crystal	system	theory	remark	drop in κ_lat at T = 300 K [%]	excess thermal resistivity at 300 K [m K/kW]
zinc-blende SiC	silver incorporated on the carbon sublattice, charge +3, no free-carrier scattering, 1e20 defects/cm³	r2SCAN + T-matrix and Boltzmann transport	this method missed its lab check on dopants that give free carriers; the defect's scattering is probably a little low	63	3.4